DFT results

At the r2SCAN molecular dynamics level, the Ga recoil in ordered In0.5Ga0.5As (CuAu-type ordered zincblende, As_4 first-neighbour shell, 144 atoms, T = 0 K, direction about 3° from [100] and 51° to the closest bond, passing 1.9 Å from the As atom 4.5 Å ahead, one MD run with a 17.2 eV recoil) shows a minimum Ga–In pair separation r_min attained in the simulation box of 2.84 angstrom and a closest approach between any two indium atoms in the cell of 3.39 angstrom.